Calculated properties

NbRu4TaTi2 (P4/mmm, No. 123), +2% uniaxial strain along [110], other dimensions held
functional: DFT-PBE
E_strain: 4.862 meV/atom
uniaxial stress (+ tensile, − compressive): 5.296 GPa

Se4Tl3V (I-43m, No. 217), -4.5% biaxial strain in the (001) plane, other dimensions held
functional: PET-MAD-S 1.6 (machine-learned potential)
E_strain: 24.71 meV/atom
direction-averaged in-plane stress σip (positive for tension): -3.197 GPa

Au2PdPt (P2/m, No. 10), +1.5% uniaxial strain along [100]
functional: PET-MAD-S 1.6 (machine-learned potential)
E_strain: 1.075 meV/atom
uniaxial stress (+ tensile, − compressive): 1.405 GPa

GeO4Si (P63, No. 173), +3% uniaxial strain along [0001]
functional: PET-OMAD-S (machine-learned potential)
E_strain: 7.932 meV/atom
uniaxial stress (+ tensile, − compressive): 5.242 GPa

Mn3O4 (Fdd2), -2.4% uniaxial strain along [001]
functional: DFT-PBEsol
E_strain: 1.537 meV/atom
uniaxial stress (+ tensile, − compressive): -1.806 GPa

MgS3SeZn3 (R3m, No. 160), +1% uniaxial strain along [1-100]
functional: PET-OMAD-S (machine-learned potential)
E_strain: 0.475 meV/atom
uniaxial stress (+ tensile, − compressive): 0.750 GPa

awaruite (FeNi3), +2.4% biaxial strain in the (110) plane
functional: SevenNet-l3i5 (machine-learned potential)
E_strain: 14.12 meV/atom
direction-averaged in-plane stress σip (positive for tension): 8.368 GPa

O8W3 (Cmmm, No. 65), +1.5% biaxial strain in the (001) plane
functional: DFT-PBE
E_strain: 10.40 meV/atom
direction-averaged in-plane stress σip (positive for tension): 9.391 GPa

CdGa4O8Zn (F-43m, No. 216), -1.2% biaxial strain in the (110) plane
functional: SevenNet-l3i5 (machine-learned potential)
E_strain: 2.756 meV/atom
direction-averaged in-plane stress σip (positive for tension): -3.230 GPa

Cl3I3La2 (Amm2, No. 38), +1.5% uniaxial strain along [100], other dimensions held
functional: PBE+D3(BJ)
E_strain: 1.144 meV/atom
uniaxial stress (+ tensile, − compressive): 0.745 GPa

SiGe (Ama2), +3% shear strain between [001] and [010]
functional: rSCAN
E_strain: 4.535 meV/atom
τ: 2.265 GPa

Mo3N4W (P-6m2, No. 187), -1.5% biaxial strain in the (0001) plane
functional: MACE-MPA-0 (machine-learned potential)
E_strain: 12.93 meV/atom
direction-averaged in-plane stress σip (positive for tension): -14.48 GPa

Al3O6Sc (Cm, No. 8), +3.6% biaxial strain in the (100) plane, other dimensions held
functional: DFT-r2SCAN
E_strain: 34.64 meV/atom
direction-averaged in-plane stress σip (positive for tension): 14.33 GPa

AgMo5 (P2/m, No. 10), -1% uniaxial strain along [001]
functional: EAM (force field)
E_strain: 1.386 meV/atom
uniaxial stress (+ tensile, − compressive): -2.748 GPa

Ag2Se (Fm-3m, No. 225), -2.4% biaxial strain in the (001) plane
functional: DFT-r2SCAN
E_strain: 0.551 meV/atom
direction-averaged in-plane stress σip (positive for tension): -0.194 GPa

alpha-quartz O2Si, -2% biaxial strain in the (0001) plane
functional: non-SCC DFTB (tight binding)
E_strain: 2.463 meV/atom
direction-averaged in-plane stress σip (positive for tension): -1.671 GPa